DFT-HSE06 run on Mn3Fe3(PO4)4 (P21) finished: theoretical bandgap = 3.95 eV